Simulation summary

Q: What does rSCAN give for tetragonal ScW (space group No. 129)?
A: The average volume per atom is 19.6 A^3/atom.

Q: What does BEEF-vdW give for rhombohedral NbS2 (niobium disulfide) (space group No. 166) (at a pressure of 1.5 GPa)?
A: The average volume per atom is 19.9 A^3/atom.

Q: What does BEEF-vdW give for LaMo5 (space group P4/mmm)?
A: The average volume per atom is 18.4 A^3/atom.

Q: What does PBEsol give for cubic CaCu4Cd (space group No. 216)?
A: The average volume per atom is 15.1 A^3/atom.